First-principles data

Within r2SCAN+rVV10, FeIBr in P2221 is found to have a magnetization M of 0.00 Bohr magnetons per atom.
Within RPBE, the LaPtZn(210) surface in Pnma is found to have an Ea(H2(g) dissociative adsorption, RPBE) of 0.32 eV, an ETS for H2 dissociation in RPBE of 0.32 eV and a dissociative chemisorption energy of H2 with fragments on neighbouring sites at the RPBE level of -0.29 eV.
Y2TiSnO7 in Imma was studied in r2SCAN, where its E_f equals -3.24 eV atom⁻¹.
Within r2SCAN, SrGaC3 in P6/mmm is found to have a theoretical density of 4.22 g/cm^3, an energy relative to the most stable decomposition products of -52 meV/atom, a cohesion energy of 5.78 eV atom⁻¹ and a density of states at the Fermi level of 0.23 per eV per atom.
Within RPBE, the Ir-terminated Ir/Re bilayer on Ru(0001) with an imposed strain of +1.5% at T = 150 °C and P = 100 Pa (remark: counted from water less hydrogen) is found to have an energy of O(ads) of 1.22 eV.
Li4TeI2 in R-3m was studied in DD-RSH-CAM with spin-orbit coupling, where its calculated Eg^dir − Eg (DD-RSH-CAM) equals 0.47 eV.
Within VASP (PBEsol), GaAs, doped with 10^18.85 cm⁻³ Be, grown at 900 °C with anion share 0.54 and 10^0 bar of hydrogen (remark: in holes, at the solubility limit) is found to have a log10 of the maximum achievable doping in cm⁻³ of 20.80.
the Yb3Ag2Te4(100) surface in F-43m was studied in r2SCAN+rVV10, where its γ_surf equals 0.57 J m⁻².